DFT results

Σ79 (10 7 3)[-111] symmetric tilt grain boundary in bcc W; DFT-PBEsol (remark: not checked against measurements); separation work 5.03 J m⁻²
Ba$_{5}$Ga$_{5}$Pb in P$\bar{6}$m2, structure optimized with r2SCAN; r2SCAN+SOC + Boltzmann transport with a constant mean free path (remark: the same calculation in r2SCAN missed its lab check; may not be converged); Hall carrier concentration n$_{H}$ at 295 K (from the magnitude of the mean R$_{H}$) 0.777 ×10²² cm⁻³; Hall mobility per nm of mean free path at 295 K 2.12 cm²/Vs
Ru(0001)-p(2×2)-O (θ = 1/4, hcp sites), surface Ru atom (bonded to H and 9 Ru, and to B of the adsorbate; 1.2 Å below the adsorbate-free surface's top heavy atom) beside intact adsorbed B2H6, adsorbed at a surface density of 0.99 × 10¹⁴ per cm²; r2SCAN+rVV10 (remark: at best metastable, as a reacted form is lower); d_Ru-H 1.77 Å; min. Ru-Ru bond distance 2.59 Å; longest Ru–Ru bond 2.72 Å; Ru–B(ads) bond length 2.60 Å
c-Si, As-C pair (As$_{\mathrm{Si}}$–C$_{\mathrm{Si}}$), net magnetization 1 μB (q = 0), 0 μB (q = -1); DFT-r2SCAN (remark: the pair isn't bound at some charges; such barriers missed their lab check, and real ones can be far lower); nonradiative electron capture barrier in the Marcus approximation, charge state 0 before capture 0.00 eV; Marcus-theory energy barrier to hole capture, initial charge -1 0.64 eV
gaseous CoH2F, name: fluorodihydridocobalt; ωB97M-V//ωB97X-D3(BJ) (remark: not checked against measurements; a ground state's spin is unsure; a species has a lower, rearranged form); adiabatic ionization energy (AIE) including structural rearrangement of the cation 7.11 eV; VEA 1.23 eV
wurtzite-type BeO with magnesium substituted on 4.17% of the cation sites, zero pressure, one Be$_{46}$Mg$_{2}$O$_{48}$ SQS, single-domain state; DFT (LDA) (remark: not checked against measurements); piezoelectric coefficient d$_{33}$ 1.8 pm/V; piezoelectric coefficient d$_{31}$ -0.9 pm/V; piezoelectric coefficient d$_{15}$ -1.1 pm/V; d$_{33}$,f of a substrate-clamped film along the c axis 1.36 pm/V
gas-phase reaction GaI3 + H2O → GaI2(OH) + HI; transition-state theory on ωB97M-V//PBE0-D3(BJ) (remark: not checked against measurements; the saddle lies below the separated products; the barrier from the reactants' complex may be much higher); log10 of the pseudo-first-order rate constant in s⁻¹ at 100 Pa of co-reactant and 200 °C -3.0; log10 of the pseudo-first-order rate constant in s⁻¹ at 100 Pa of co-reactant and 300 °C -1.9; log10 of the pseudo-first-order rate constant in s⁻¹ at 100 Pa of co-reactant and 400 °C -1.1
the aqueous cleavage of the Si-O bond of Si(OSi(OH)3)2F-OSi(OH)3 (a cluster model of SiO2) by F⁻, 3 further explicit waters, etchant at 1 mol/L, associative path; ωB97M-V/C-PCM//B3LYP-D4 (remark: this method missed its lab check); reactant-complex free energy at 25 °C, referenced to the free reactants -22.9 kJ/mol; Gibbs free energy of the intermediate (adduct) relative to the separated reactants at 25 °C 7.6 kJ/mol; ΔG‡(TS2) with respect to the separated reactants for Si–O bond scission at 25 °C 49.5 kJ/mol; relative free energy of the product complex (PC) at 25 °C, with the sum of the isolated reactants set to zero 11.6 kJ/mol
CH$_{2}$CHCHCH$_{2}$* + O* -> CH$_{2}$CHCCH$_{2}$* + OH* on Rh (211); optB88-vdW//rev-vdW-DF2 (remark: not checked against measurements); reaction energy relative to isolated adsorbed species, without coadsorbate interactions 0.43 eV
bcc Mo(110) under a thin melt-quenched Ru layer, layer of 28 atoms per nm², mean of 2 samples, 112 Å² surface cell; r2SCAN + Boltzmann transport (remark: this method missed its lab check; a learned potential made the layer; so thin a layer can crystallize, which makes the result depend on the cell; the samples are probably one ordered structure); degree of diffuse electron scattering, 1 - p (0 when purely specular) 0.417; one surface's contribution to (ρ − ρ$_{0}$)d in a thick film, averaged over all current directions 4.39 μΩ cm nm; resistivity size-effect coefficient per surface, Δρ × t, thick-film limit, transport along [001] 5.54 μΩ cm nm; resistivity size-effect coefficient per surface, Δρ × t, thick-film limit, transport along [1$\bar{1}$0] 3.24 μΩ cm nm
gaseous ZrF2(OH), name: difluoro(hydroxo)zirconium; r2SCAN-D4//ωB97X-D3(BJ) (remark: not checked against measurements); VIE 7.58 eV; adiabatic ionization potential 7.29 eV; VEA 0.49 eV; adiabatic electron affinity 0.60 eV; VDE of the anion 0.86 eV
gas-phase reaction Ge(OtBu)4 + H2O → Ge(OH)(OtBu)3 + tBuOH; PBE0-D3(BJ) (remark: not checked against measurements); ΔH$_{rxn}$ at 298 K 6.6 kJ/mol; reaction entropy at 298 K and 1 bar 57 J/(mol K)